DFT results

Q: What does DFT-r2SCAN give for FeBON [P4/nmm]?
A: The minimum B–N interatomic distance is 1.46 angstrom, the minimum B–O interatomic distance is 1.73 angstrom and the minimum Fe–N interatomic distance is 1.95 angstrom.

Q: What does r²SCAN+rVV10 give for La6Sb2As3Se [C2/m]?
A: The minimum La–As interatomic distance is 3.06 angstrom, the minimum La–Se interatomic distance is 3.17 angstrom and the minimum La–Sb interatomic distance is 3.19 angstrom.

Q: What does DFT-r2SCAN give for Ti4ZnGeN2 [P-6m2]?
A: The minimum Ti–N interatomic distance is 2.06 angstrom, the minimum Ti–Ge interatomic distance is 2.70 angstrom and the minimum Ti–Zn interatomic distance is 2.80 angstrom.

Task: estimate the DFT-r2SCAN result for RbSr2IrO5 [Immm].
Answer: minimum Ir–O interatomic distance 1.96 angstrom, minimum Sr–O interatomic distance 2.46 angstrom and minimum Rb–O interatomic distance 3.02 angstrom

Q: What does r²SCAN+rVV10 give for SnTa3Te6 [P63/mcm]?
A: The minimum Ta–Te interatomic distance is 2.78 angstrom and the minimum Sn–Te interatomic distance is 3.10 angstrom.

Q: What does DFT-r2SCAN give for Ca3MgNp2N6 [C2/m]?
A: The minimum Np–N interatomic distance is 2.02 angstrom, the minimum Mg–N interatomic distance is 2.19 angstrom and the minimum Ca–N interatomic distance is 2.46 angstrom.

Q: What does DFT-r2SCAN give for Y6C2NS3 [C2/m]?
A: The minimum Y–C interatomic distance is 2.46 angstrom, the minimum Y–N interatomic distance is 2.51 angstrom and the minimum Y–S interatomic distance is 2.79 angstrom.

Q: What does DFT-r2SCAN give for Ti6FeNi [I4/mmm]?
A: The minimum Ti–Fe interatomic distance is 2.58 angstrom, the minimum Ti–Ni interatomic distance is 2.58 angstrom and the distance between nearest titanium atoms is 2.83 angstrom.